Computed values

| crystal | system | theory | remark | result |
|---|---|---|---|---|
| amorphous TiSi2O6 | reaction Si-O + H2O → Si-OH + H-O of one molecule with one Si-O bond, at one 1.64 Å bond picked for a low product, with the attacked Si bonded to 4 O, and the leaving O to 1 Si and 1 Ti at an angle of 140° to the bond, at the transition state | r2SCAN+rVV10 | a learned potential made the glass | Bader charge on Si at the site of attack 3.24 e; AIM charge on the departing oxygen atom -1.10 e; AIM charge on the oxygen atom from the reactant molecule -1.43 e; QTAIM charge of the transferred H atom 0.70 e |
| porous OSG low-k dielectric (SiCOH) with Si:CH3 = 3:2 (represented by Si27C18O45H54) | reaction Si-O + CH3OH → Si-OCH3 + H-O of one molecule with one Si-O bond, at one 1.63 Å bond picked for a low product, with the attacked Si bonded to 3 O and 1 C, and the leaving O to 2 Si at an angle of 138° to the bond, with the molecule beside it, before it reacts | r2SCAN+rVV10 | the glass is a bond-switching model | Bader charge on Si at the site of attack 3.16 e; AIM charge on the departing oxygen atom -1.64 e; AIM charge on the oxygen atom from the reactant molecule -1.15 e; QTAIM charge of the transferred H atom 0.60 e |
| organosilica glass (SiCOH) with equimolar CH3 and Si (model composition Si22C22O33H66) | reaction Si-CH3 + HBr → Si-Br + CH4 of one molecule with one Si-CH3 bond, reaction product from one 1.84 Å bond picked for low TS energy, with 3 O and 1 C on the attacked Si and 3 H and 1 Si on the leaving C, whose other bonds made 111°, 111° and 112° with the reacting bond | r2SCAN+rVV10 | the glass is a bond-switching model | Bader charge on Si at the site of attack 3.13 e; AIM charge on the bromine atom from the reactant molecule -0.70 e |
| Al2SiO5 with an amorphous structure | reaction Si-O + H2 → Si-H + H-O of one molecule with one Si-O bond, bare glass, at a typical 1.62 Å Si–O bond, attacked Si bonded to 5 O, leaving O to 1 Si and 2 Al at 93° and 132° to the bond | r2SCAN+rVV10 | a learned potential made the glass | Bader charge on Si at the site of attack 3.24 e; AIM charge on the departing oxygen atom -1.65 e |